Task: estimate the r2SCAN result for monoclinic GaZn$_{2}$RbS$_{4}$ [C2/c].
Answer: net magnetic moment μ 0.00 Bohr magnetons per atom

Q: What does r2SCAN give for the orthorhombic GaLa$_{3}$N (1 3 1) surface [Cmcm]?
A: The work function Φ is 2.62 eV.

Task: estimate the HSE06 result for Li7Ag5Sc4Sn4O20 [C2/m].
Answer: calculated min. direct gap 3.34 eV

Q: What does r2SCAN give for hexagonal In$_{3}$Zn$_{10}$Au$_{14}$Li [P6$_{3}$/mmc]?
A: The D$_{calc}$ is 13.12 g/cm^3, the formation energy with respect to competing phases is 26 meV/atom, the E$_{coh}$ per atom is 2.80 eV/atom and the DOS(E$_{F}$) is 0.27 per eV per atom.